DD-PBE0 on HSE06 geometries run on diamond cubic silicon (Fd3̄m), Au in an interstitial position, charge 0, spin 1/2, about Td symmetry (remark: this charge is never the stable one; probably depends on the cell's size) finished: summed spin population Σρ(Au) = 0.12 electrons, summed spin population Σρ(Si) = 0.88 electrons